Calculated properties

Ge₄Se₃S (space group P1̄, No. 2), lithium at an interstitial site (Liᵢ), chemically ordered alloy / DD-RSH-CAM / d_min(Li–S), q = +1 2.33 Å